Simulation summary

[harmonic transition-state theory on r²SCAN+rVV10//rev-vdW-DF2] the reaction HCOOH* → COOH* + H* on Ni(111) (remark: the same calculation in rev-vdW-DF2 missed its lab check on barriers): decadic logarithm of the forward rate coefficient in s⁻¹ at 200 °C = 8.8, decadic logarithm of the forward rate coefficient in s⁻¹ at 300 °C = 9.4, decadic logarithm of the forward rate coefficient in s⁻¹ at 400 °C = 9.9, log10 of the reverse rate coefficient in s⁻¹ per surface site at 300 °C, for unit coverages of the reacting species = 4.8, log10 of the reactive sticking probability at 300 °C = -0.2
[RPBE on r²SCAN geometries] cubic elemental tantalum [Im-3m], W at a substitutional site (W_Ta) (remark: not checked against measurements): solution energy of W relative to bulk W = -0.17 eV
[ωB97M-V//ωB97X-D3(BJ)] the gas-phase dissociation Sb(OEt)2⁻ → Sb(OEt)⁻ + OEt (remark: not checked against measurements; a structure keeps a stray imaginary mode): energy of dissociation at 0 K = 2.88 eV
[r²SCAN with semicore states] amorphous In-Ga oxide (In:Ga = 2:1), Ga atom (bonded to 5 O at 1.86 to 2.03 Å), defect-free, quenched sample 2 (remark: such values missed their lab check; a learned potential made the glass): ⁷¹Ga QCC (C_Q) = 20.7 MHz
[r²SCAN] F-43m InP host with magnesium incorporated at 3.7% of the indium lattice positions (7.3×10²⁰ cm⁻³), periodic doping, neutral charge state, lattice vectors held at pristine r2SCAN+rVV10 values, SOC off (remark: not checked against measurements): hole–dopant scattering potential (rms matrix element × cell volume) for states 0.62 Å⁻¹ apart and 0.28 eV from the band edge = 7 eV Å³
[transition-state theory on rev-vdW-DF2//r²SCAN+rVV10] amorphous WO3 with 4.1 OH per nm² (a model of tungsten's native oxide), reaction O-[C3H9Si]* + MoCl5 → O-MoCl4* + [C3H9Si]Cl at a full inhibitor layer of (dimethylamino)trimethylsilane (bound by SiMe3(NMe2) + H* → SiC3H9* + C2H7N; 2.7 per nm²), 1.46 nm² cell, gas at 10 Pa (remark: not checked against measurements; a surface atom is drawn up, over an unknown barrier; an unconfirmed saddle; one patch of a glass that a learned potential made; with estimated vibrations): log10 of the net rate per site in s⁻¹ at 250 °C, ignoring competing reactions = -19.5, log10 of the net rate per site in s⁻¹ at 400 °C, ignoring competing reactions = -15.5, log10 of the net rate per site in s⁻¹ at 550 °C, ignoring competing reactions = -13.0
[scalar-relativistic r²SCAN] homonuclear pair of neutral cesium atoms in isolation, pair potential normalized to the Coulomb repulsion of the bare nuclei, lowest electronic state obtained (remark: not checked against measurements): screening function Φ(R = 1.4 Å) = 0.00314, screening function Φ(R = 1.5 Å) = 0.00249, screening function Φ(R = 1.6 Å) = 0.00199, screening function Φ(R = 1.8 Å) = 0.00123, screening function Φ(R = 2 Å) = 0.000753, screening function Φ(R = 2.2 Å) = 0.000461
[dielectric-dependent range-separated hybrid r²SCAN] free-standing hexagonal BN monolayer with one N atom replaced by W: preferred charge state when the Fermi level lies at the middle of the band gap = 0.00 e, highest thermodynamically stable charge state = 1 e, lowest thermodynamically stable charge state = -1 e
[rev-vdW-DF2 on r²SCAN+rVV10 geometries] one Bi atom on free-standing monolayer 1T-TiS2 with one S vacancy in the upper face (remark: the same calculation in r2SCAN+rVV10 missed its lab check): Eb at the lowest-energy site, relative to the free atom (positive = bound) = 2.53 eV, energy of the transition state for crossing the sheet, with the free atom as zero = 0.55 eV, lowest-energy-site energy with respect to an adatom on the pristine monolayer = -0.78 eV, energy of the penetration transition state referenced to the adatom on the pristine sheet = 2.30 eV
[ωB97X-D3(BJ)] gaseous Mo(SiH2Cl)Cp2Cl: dipole moment = 5.59 D
[r²SCAN + Boltzmann transport with a constant mean free path] LaCoSi3 [I4mm], r2SCAN structure (remark: this method missed its lab check; the bands' parts of the mean Hall coefficient nearly cancel, so unequal scattering could change even its sign): 295 K Hall concentration (unsigned, from the mean Hall coefficient) = 8.22 ×10²² cm⁻³, Hall mobility per nanometre of carrier mean free path (T = 295 K) = 0.426 cm² V⁻¹ s⁻¹
[r²SCAN+rVV10] OH-terminated amorphous Ta₂O₅ (4.7 OH nm⁻²), reaction [C5H7O2]* + MoCl5 → Cl* + [C5H7O2]MoCl4* at a full inhibitor layer of acetylacetone (enol) (bound by Hacac + OH* → C5H7O2* + H2O; 3.1 per nm²), less one molecule per cell,, supercell area of 1.27 nm² (remark: not checked against measurements; in the adsorbed product the ligand only bridges to the surface; one patch of a glass that a learned potential made; the slab has a lower form): reaction energy from the separated reactants to the adsorbed products = -0.92 eV
[r²SCAN+rVV10] W(110) at a terrace loading of 3.5 Cl/nm², etch step *WCl3 + *Cl → WCl4(g) (the W is an adatom, and takes Cl from the terrace), cell area 1.13 nm²: zero-point vibrational energy correction to the activation barrier = -0.02 eV
[ωB97X-D3(BJ)] gaseous CH2(SiCl3)2⁻, doublet, anion of: bis(trichlorosilyl)methane: most positive spin population of an individual chlorine atom from Hirshfeld analysis = 0.18, lowest Hirshfeld spin population on a single Si atom = 0.01, most positive spin population of an individual silicon atom from Hirshfeld analysis = 0.54, Hirshfeld spin on the CH₂ unit = 0.03
[CCSD(T)//ωB97X-D3(BJ)] the gas-phase dissociative ionization e⁻ + AlH3(OH2) → AlH3⁺ + H2O + 2 e⁻ (remark: not checked against measurements): thermodynamic threshold energy at 0 K = 11.21 eV
[r²SCAN + T-matrix] diamond-cubic Ge [Fd-3m], Y on Ge's site, charge -1, Y relaxed off the site (remark: not checked against measurements; rough, as an atom is too loosely held to be harmonic): phonon-scattering resonance frequency f_res = 1.0 THz
[r²SCAN+rVV10] α-SnO [P4/nmm], interstitial P: Bader charge on P for defect charge state q = -1 = -1.09 e
[r²SCAN+rVV10] clean Si(001)-2×1, strained by −1.5% in its plane, reaction SiHCl3(g) → SiHCl2* + Cl* (dissociative adsorption; the two halves go to the two atoms of one dimer) at whichever two nearby dimer atoms give the lowest path (bare Si and bare Si), 2.29 nm² cell: ZPE contribution to the surface reaction barrier Ea, referenced to the adsorbed reactant = -0.01 eV, zero-point correction to ETS, with the separated reactants as the zero of energy = 0.00 eV, ZPE contribution to the adsorption energy of the precursor state before reaction = 0.01 eV, zero-point energy correction to the reaction energy from the separated reactants to the product = 0.03 eV
[HSE06] monoclinic (P21/c) Hf0.5Zr0.5O2 with Ti on 9.38% of the cation sites, stress-free, one quasi-random Zr15Hf14Ti3O64 cell (remark: not checked against measurements): average high-frequency dielectric constant ε∞ = 4.51
[HSE06] 4H-carborundum, Fe interstitial defect (Feᵢ), total magnetic moment 3 μB for q = +1 and 2 μB for q = 0, metastable configuration at q = +1 (remark: such energies were too low in their lab check): vertical emission energy for radiative electron capture at charge state +1 = 1.08 eV, vertical absorption energy for exciting an electron from the defect at charge 0 to the conduction band = 1.85 eV, vertical emission energy for radiative hole capture at charge state 0 = 1.29 eV, vertical optical transition energy for hole ionization at q = +1 = 2.06 eV
[r²SCAN ΔSCF] α-quartz silicon(IV) oxide [P3₂21], vacancy–F defect pair (V_O–F_O), charge +1, atom: F with 2 Si at 1.73 to 1.83 Å, part of the defect (remark: such values missed their lab check, which had only other elements): F 1s XPS chemical shift vs. F on the O site (q = +1) = -0.66 eV, F 1s BE shift due to initial-state effects, relative to the F-on-O defect at q = +1 = -0.42 eV, final-state relaxation contribution to the F 1s BE shift (reference: F on the O sublattice at charge +1) = -0.24 eV
[r²SCAN + T-matrix and Boltzmann transport] magnesium monoxide, Co at the Mg position (Co_Mg), neutral defect with 3 unpaired electrons, concentration 1 × 10²⁰ cm⁻³, T = 300 K, RTA (remark: this method missed its lab check; leaves out scattering by the defect's spin or reorientation): phonon frequency at 50% thermal conductivity accumulation = 6.5 THz, phonon MFP at 50% thermal conductivity accumulation = 28 nm
[r²SCAN+rVV10] OH-terminated amorphous Al₂O₃ (7.2 OH nm⁻²), reaction OH* + aniline → NHPh* + H2O, supercell area of 1.11 nm² (remark: one patch of a glass that a learned potential made; the slab has a lower form): Bader charge of the reacting Al atom at the transition state = 2.58 e, Bader charge of the reacting O atom at the transition state = -1.30 e, Bader charge of the reacting N atom at the transition state = -1.43 e, Bader charge of the reacting H atom at the transition state = 0.56 e
[HSE06-D3(BJ)//r²SCAN+rVV10] hydroxylated monoclinic HfO2(-111), with 2.3 terminal OH, 2.3 bridging OH and 2.3 H2O per nm², etch step *Hf + *OH + HF(g) + HF(g) → *Hf-F + HF(g) + H2O(g) (HF turning OH into H2O, with a second HF as the proton's relay), 1.31 nm² cell (remark: not checked against measurements): energy of the separated products relative to the separated reactants = -0.24 eV, reaction energy from the separated reactants to the separated products, at the best site found = -0.45 eV
[PBE0-D3(BJ)//ωB97X-D3(BJ)] gas-phase dissociative ionization e⁻ + GaCl2(NMe3) → GaCl(NMe3)⁺ + Cl + 2 e⁻ (remark: not checked against measurements): thermodynamic threshold energy at 0 K = 10.29 eV
[r²SCAN+rVV10//rev-vdW-DF2] CCHCH(C)O(ads) → CCHCHO(ads) + C(ads) on Ru(0001) (remark: not checked against measurements): reaction energy with each species adsorbed separately = -0.82 eV
[HSE06-D3(BJ)//r²SCAN+rVV10] F-terminated Si₀.₅Ge₀.₅(100)-(2×1) surface with one F per dimer atom, etch step (*Si)SiF3 + HF(g) → *SiH + SiF4(g) (HF breaking the last Si-Si back bond; once the site has reacted with 2 F2), Si site starting with three Si–F bonds (1.56, 1.59, 1.60 Å) and one Si–Si bond (2.34 Å), 1.22 nm² periodic cell (remark: not checked against measurements; one random arrangement of the alloy): E_ads of the reactant prior to reaction (more negative = stronger binding) = -0.41 eV, energy of the separated products relative to the separated reactants = -1.29 eV
[r²SCAN+rVV10] SiMe3(OEt) adsorbed on bare θ-TaN(0001), ending in Ta, molecular adsorbate, areal density 1.12 nm⁻² (remark: the surface is metastable, as it has a lower form; at best metastable, as a reacted form is lower in r2SCAN+rVV10): Q_Bader(adsorbate), net = -0.49 e, Φ(with adsorbate) − Φ(without adsorbate) = -1.58 eV
[RPBE//r²SCAN+rVV10] non-crystalline AlOF, reaction Al(OCH3)* + F* + Si(CH3)3(OCH3)(g) → Al(OCH3)2* + SiF(CH3)3(g) at a top Al atom (originally bonded to 4 F and 2 O), rebuilt surface, 1.39 nm² simulation cell (remark: not checked against measurements; one site of one small amorphous model): reaction energy of the ligand's uptake = -0.44 eV
[LAK + Landauer transport] Ta at the Σ5 (210)[001] symmetric tilt grain boundary in fcc Cu, substituting for Cu, 3.5 solute atoms per nm² (remark: the same calculation in r2SCAN missed its lab check on pure metals' clean boundaries; may not be converged): added area-specific resistance vs. the undoped boundary = 0.533 fΩ m², AR = 0.678 fΩ m², mean electron reflectance = 43.9 %, Landauer G/A = 0.6479 ×10¹⁵ S/m²
[PBEsol (partly with r²SCAN force constants) + T-matrix] ZnInGaO4 [R3m], As on In's site, ordered model, neutral (remark: not checked against measurements; the real, disordered material conducts heat much less well): phonon-scattering resonance frequency f_res = 1.8 THz
[r²SCAN] amorphous multicomponent oxide with In, Ga and Zn cations in a mole ratio of 3:1:1, O atom (bonded to 4 In; 3.28 Å from the defect) at an O vacancy holding one H (charge -1; as H on metal; the missing O was bonded to 3 In; nearest metals In at 1.8 Å, In at 2.0 Å, In at 2.5 Å, Zn at 2.6 Å and In at 3.6 Å) (remark: not checked against measurements; a learned potential made the glass; metals trap two of the electrons, and in HSE06 such forms are almost never as stable as charge +1; without the cell's charged background, about 0.2 eV higher per unit of positive charge; with the core hole its sign may differ): initial-state O 1s core-level binding energy shift relative to the O average in the defect-free film = 0.22 eV, ΔEB(O 1s, initial state) with respect to the same site in the defect-free cell = -0.03 eV